When orthorhombic Ag3NbS2Se2 (space group Cmm2, no. 35) is calculated with DFT-PBEsol, the directionally averaged hole effective mass (harmonic mean) is 0.643 m_e, the modulus of rigidity (Hill average) is 13.69 GPa, the isotropic Young's modulus in the Voigt–Reuss–Hill (VRH) scheme is 35.35 GPa, the Hill-averaged Poisson ratio is 0.291 and the longitudinal wave speed c_L in a polycrystal is 3.077 km/s.
When orthorhombic CsMg2Cd2As3 (space group Pmmm, no. 47) is calculated with DFT-r2SCAN, the longitudinal wave speed c_L in a polycrystal is 3.412 km/s, the polycrystalline transverse sound velocity is 1.985 km/s and the Θ_D (elastic) is 217.3 K.
We ran GW (G0W0 from PBE) on carbon dioxide-I and found that its calculated band-gap energy is 10.50 eV.
We ran DFT-HSE06 on Ca2SiTe4 (space group Cmmm) and found that its calculated band-gap energy is 0.00 eV.
We ran DFT-r2SCAN on Ga3AlPSb3 (space group R3m) (+0.5% biaxial strain in the (0001) plane) and found that its lattice constant a is 4.257 Å, its c is 41.31 Å, its density is 4.859 g/cm^3, its mean nearest-neighbour distance is 2.551 Å, its distance from aluminum to the closest atom in its first coordination shell is 2.364 Å and its longest Al–neighbour distance in the first coordination sphere is 2.636 Å.
When PbZn3Se3Te (space group Imm2) is calculated with PET-OMAD-S (machine-learned potential), the min. optical phonon freq. at Γ (imag. as negative) is 21.27 1/cm.
When rhombohedral MgTiCl6 (space group R-3, no. 148) is calculated with DFT-PBEsol, the volume is 22.1 A^3/atom.
When monoclinic Lu2Cr2C3 (space group C2/m, no. 12) (+0.8% biaxial strain in the (100) plane) is calculated with PET-MAD-S 1.6 (machine-learned potential), the elastic strain energy is 0.910 meV/atom and the average in-plane stress (σ_xx + σ_yy)/2 (tensile > 0) is 1.347 GPa.